Within DFT-PBE, ordered Sc0.5In0.5N in P3m1 (1/1 SL) (remark: doubtful: it includes the strain energy of another functional's geometry) is found to have an enthalpy of formation of -0.80 eV/atom. Within DFT-PBEsol, WSiGe in P4/mmm (1 + 1 superlattice) is found to have an enthalpy of formation of -0.21 eV/atom. Within DFT-PBE, Hg4Se2TeS in P3m1 (2/2 SL) is found to have an enthalpy of formation of -0.15 eV/atom. NiC in Cmcm was studied in DFT-PBEsol, where its enthalpy of formation equals 0.54 eV/atom. NbSbTe8 in P422 (1/1 SL) was studied in DFT (LDA) (remark: doubtful: it includes the strain energy of another functional's geometry), where its enthalpy of formation equals -0.03 eV/atom. Sc2InGaAl2N6 in P4mm (1 + 1 superlattice) was studied in PET-OMat-S (machine-learned potential), where its enthalpy of formation equals -0.91 eV/atom. Within rev-vdW-DF2, a 2D slab of WSe2 is found to have an enthalpy of formation of -0.48 eV/atom. Within DFT-r2SCAN, TaW3 in R-3m is found to have an enthalpy of formation of -0.08 eV/atom. Within SevenNet-0 (machine-learned potential), MgZnCd2O4 in P-4m2 (2/2 SL) is found to have an enthalpy of formation of -1.53 eV/atom. Within PET-OMAD-S (machine-learned potential), Mg3Sb2As4 in P-43m is found to have an enthalpy of formation of -0.10 eV/atom. Within DFT-r2SCAN, Ag3Au3InSn in P3m1 (2/2 SL) is found to have an enthalpy of formation of -0.06 eV/atom. Within PBE+D3(BJ), a sheet of ZrSSe is found to have an enthalpy of formation of -1.40 eV/atom. Within PET-OMAD-S (machine-learned potential), Ti6BSi2 in P-62m is found to have an enthalpy of formation of -0.69 eV/atom. Within DFT-PBE, ZnCdTi2C2Se2 in Pmm2 (1/1 SL) is found to have an enthalpy of formation of -0.15 eV/atom. Within PET-OMAD-S (machine-learned potential), TiMoSiGe in P-6m2 (2/2 SL) is found to have an enthalpy of formation of -0.37 eV/atom. Within DFT-PBE, PtAu4 in R-3m (remark: doubtful: it includes the strain energy of another functional's geometry) is found to have an enthalpy of formation of 0.03 eV/atom. YAgMg in P63/mmc was studied in PET-MAD-S 1.6 (machine-learned potential), where its enthalpy of formation equals -0.21 eV/atom. Within DFT-PBEsol, AlInPBr in Pm (2/2 SL) is found to have an enthalpy of formation of -0.27 eV/atom. Within DFT-r2SCAN, a 2D slab of SnBiSbS4 (remark: doubtful: it includes the strain energy of another functional's geometry) is found to have an enthalpy of formation of -0.35 eV/atom. Co2NiIrAl4 in P4/mmm (1/1 SL) was studied in PET-OMat-S (machine-learned potential), where its enthalpy of formation equals -0.68 eV/atom. LaYGe4 in P6/mmm (1/1 SL) was studied in PET-OMat-S (machine-learned potential), where its enthalpy of formation equals -0.58 eV/atom. Within LAK, a 2D slab of GaSe (remark: doubtful: it includes the strain energy of another functional's geometry) is found to have an enthalpy of formation of -0.67 eV/atom. ordered AlAs0.5P0.5 in Pmmn (4/4 SL) was studied in SCAN (remark: doubtful: it includes the strain energy of another functional's geometry), where its enthalpy of formation equals -0.32 eV/atom. Within DFT-r2SCAN, Al6SnAu in P4/nmm (2/2 SL) is found to have an enthalpy of formation of 0.07 eV/atom. Ca2Bi in I4/mmm was studied in PET-OMAD-S (machine-learned potential), where its enthalpy of formation equals -0.81 eV/atom. LuAuSn in P6_3mc was studied in PET-OMAD-S (machine-learned potential), where its enthalpy of formation equals -0.77 eV/atom. Na2Bi2S3Te in Cm was studied in DFT (LDA), where its enthalpy of formation equals -0.72 eV/atom. Within PET-MAD-S 1.6 (machine-learned potential), InGa2AsSb2 in P3m1 is found to have an enthalpy of formation of -0.29 eV/atom. Within TPSS, PbSiSn2 in R3m (remark: doubtful: it includes the strain energy of another functional's geometry) is found to have an enthalpy of formation of 0.27 eV/atom. Ti2AgCu in P4mm was studied in r2SCAN+D3(BJ), where its enthalpy of formation equals -0.08 eV/atom. GeSiAs2O in Cc was studied in MACE-MPA-0 (machine-learned potential), where its enthalpy of formation equals -0.58 eV/atom. Within PET-OMat-S (machine-learned potential), Ru4Zn2SnGe in P4/mmm (3/3 SL) is found to have an enthalpy of formation of -0.01 eV/atom.